Computed values

1. ordered Mg0.5Cd0.25Zn0.25Te (space group No. 121): HSE06 (remark: without LO-TO splitting) highest zone-center phonon frequency 263 cm-1
2. BiKF4 (space group No. 123): SevenNet-l3i5 (machine-learned potential) shear modulus (Hill average) 26.12 GPa, Young's modulus (Hill average) 67.33 GPa, elastic constant C11 114.3 GPa, elastic constant C12 40.61 GPa, elastic constant C13 25.16 GPa, elastic constant C33 79.41 GPa
3. Gd3As2Bi (space group P-3m1): PBEsol net magnetic moment 3.49 μB/atom
4. Mo4NbSi (space group No. 38), [001] axis strained by +2%, remaining dimensions unchanged: PBEsol theoretical band gap 0.00 eV
5. Ni5Sb (space group No. 65): r²SCAN-L (remark: doubtful: it includes the strain energy of another functional's geometry) formation energy -0.03 eV/atom
6. ordered BeMgSe1.5S0.5 (space group No. 8): HSE06 theoretical band gap 3.60 eV
7. ordered EuSe0.25Te0.75 (space group No. 166): SevenNet-0 (machine-learned potential) bulk modulus 33 GPa
8. ZrNbMo4 (space group P-3m1): PET-OMat-S (machine-learned potential) bulk modulus 197 GPa
9. Mn (space group No. 225): r2SCAN highest zone-centre vibration of the computed cell 269.3 cm⁻¹, Poisson's ratio (Hill average) 0.311, longitudinal speed of sound in a polycrystal 7.466 km/s, transverse speed of sound in a polycrystal 3.910 km/s, elastic Debye temperature 595.4 K; vs experimental value: Mn (A12, I-43m): Poisson's ratio 0.236, transverse speed of sound 3280 m/s; Mn (I-43m): longitudinal speed of sound 5.56 km/s (298 K), Debye temperature 418 K
10. AuAgCa2P2 (space group No. 12): HISS volume 20.9 Å³/atom
11. IrLaGe (space group No. 129): PET-OMat-S (machine-learned potential) lowest optical phonon at the zone centre (negative if imaginary) 95.45 cm⁻¹
12. VCu2S4 (space group No. 111), biaxially strained by +2.4% in the (001) plane: rVV10 lowest optical phonon at the zone centre (negative if imaginary) 76.40 cm⁻¹
13. In2N (space group R-3m): HSE06+D3(BJ) volume 16.4 Å³/atom
14. Al3PtLa2 (space group No. 166): BEEF-vdW volume 21.5 Å³/atom
15. CuNiZrSi2 (space group No. 119): PBEsol elastic constant C33 291.0 GPa, elastic constant C44 105.3 GPa, Drude plasma energy (mean over directions) 4.114 eV, Drude plasma energy (in the basal plane) 4.175 eV, Drude plasma energy (along c) 3.991 eV, resistivity times mean free path, ρλ (mean over directions) 17.09 10⁻¹⁶ Ω m²
16. TiHfSi (space group No. 129), +1.6% uniaxial deformation along [110]: MACE-MPA-0 (machine-learned potential) energy relative to the unstrained cell 3.342 meV/atom, uniaxial stress, positive in tension 3.863 GPa
17. Ca3SbBrCl2 (space group No. 123): GAM volume 32.3 Å³/atom
18. AuAgLa2Ba2Se2Te4 (space group No. 38): PBEsol theoretical band gap 0.86 eV
19. Cu2Ga2STe3 (space group C2), -1% biaxial strain in the (001) plane: PBEsol energy relative to the unstrained cell 1.496 meV/atom, mean in-plane stress, positive in tension -0.990 GPa
20. wurtzite MgSe (space group No. 186), under biaxial strain of +2.4% in the (10-10) plane, other dimensions fixed: GW (G0W0 from r²SCAN) theoretical band gap 4.27 eV; vs experimental value: unstrained MgSe (zinc blende, F-43m): band gap 4.05 eV (300 K)
21. Cs3SO4Cl (space group No. 215): MS2 mean electron effective mass 0.50 m_e
22. Zn2AuTi (space group No. 216): HSE12 density of states within about 0.2 eV of the Fermi level 0.357 states/eV per atom, mean Fermi velocity 5.778 10⁵ m/s
23. Ti3MoWAl (space group I4/mmm): optB88-vdW (remark: doubtful: it includes the strain energy of another functional's geometry) energy of mixing from Ti3Mo2Al and Ti3W2Al in the P4/mmm structure 1.626 meV/atom
24. ScAcTeO6 (space group No. 149): PBEsol static dielectric constant 14.3